First-principles data

Task: estimate the r2SCAN ΔSCF result for a Mg_{Zn}-V_{Ga} pair in IGZO in P2/m, #10 (Ga and Zn ordered in rows, charge -3, atom: O with 1 Ga at 1.86 Å, 1 Mg at 1.96 Å, 1 Zn at 1.96 Å and 1 In at 2.42 Å, 2.0 Å from the defect) (remark: such values missed their lab check).
Answer: O 1s XPS chemical shift vs. the equivalent site in the defect-free crystal -1.68 eV, O 1s core-level binding energy shift relative to the average over O sites in the perfect crystal -1.61 eV, O 1s initial-state CLS vs. the equivalent site in defect-free bulk -1.82 eV and core-hole screening component of the oxygen 1s XPS chemical shift vs. the same crystallographic site in the defect-free crystal 0.14 eV